{"formula": "Ce1 F6 Fr3", "sg": "C2/m", "xc": "r2SCAN+U", "conduction-band effective mass 6° off the bc-plane normal [m0]": 0.41, "conduction-band effective mass along b [m0]": 0.43, "effective mass mn* for electrons 6° away from the c axis [m0]": 0.50}
{"formula": "Ba2 Fe1 O5 Tl1", "sg": "Cmc2₁", "xc": "r2SCAN+U", "conduction-band effective mass along b [m0]": 0.45, "effective electron mass in the a direction [m0]": 0.45, "me* along c [m0]": 0.59}